We ran r2SCAN on AgCu₂Ni₂Pd₃ in #115 and found that its volume is 13.4 Å³/atom.
When Ge₂N₅TiZr in #187 is calculated with r2SCAN, the volume is 11.9 Å³/atom.
When O₄OsSb in #11 is calculated with r2SCAN, the volume is 13.0 Å³/atom.
When NaFe4Sb12 in Cm is calculated with r2SCAN, the volume is 24.2 Å³/atom.
We ran r2SCAN on B₂BaC₂ in #140 and found that its volume is 13.3 Å³/atom.
We ran r2SCAN on SiZr₆ in #69 and found that its volume is 21.8 Å³/atom.
We ran r2SCAN on Ge₃Nb₂Zr₃ in #63 and found that its volume is 18.7 Å³/atom.
We ran r2SCAN on AlCo₄Fe₂Ge in #123 and found that its volume is 11.4 Å³/atom.
We ran r2SCAN+rVV10 on InO₃Sb in #62 and found that its volume is 14.1 Å³/atom.
We ran r2SCAN on Al₄C₂Si in #143 and found that its volume is 13.4 Å³/atom.
We ran r2SCAN+rVV10 on BiO₅RhZn₂ in #63 and found that its volume is 12.2 Å³/atom.
When C₂Sr₅Te in #8 is calculated with r2SCAN, the volume is 38.2 Å³/atom.
When Al₃B₈BeCrMn₇ in #25 is calculated with r2SCAN, the volume is 9.3 Å³/atom.
When BiSZr₂ in #166 is calculated with r2SCAN, the volume is 21.8 Å³/atom.
We ran r2SCAN+rVV10 on Hf₂O₃Se in #2 and found that its volume is 15.1 Å³/atom.
We ran r2SCAN on CaFe₄Si₄Y in #123 and found that its volume is 15.7 Å³/atom.
When Ag₂CdGeO₄ in #13 is calculated with r2SCAN, the volume is 13.4 Å³/atom.
We ran r2SCAN on InO₄Zn₂ in #227 and found that its volume is 11.6 Å³/atom.
We ran r2SCAN on cubic CsK₂Sb and found that its volume is 40.3 Å³/atom.
We ran r2SCAN on CuAu2O4 in Fddd and found that its volume is 13.2 Å³/atom.
When Fe₂GeW₄ in #62 is calculated with r2SCAN, the volume is 14.2 Å³/atom.
We ran r2SCAN+rVV10 on AlCuInTe₄ in #2 and found that its volume is 30.9 Å³/atom.
When PdCu2Sb2 in P21/m is calculated with PBEsol, the volume is 17.6 Å³/atom.
We ran r2SCAN on AgBa₂O₅Ta in #52 and found that its volume is 15.9 Å³/atom.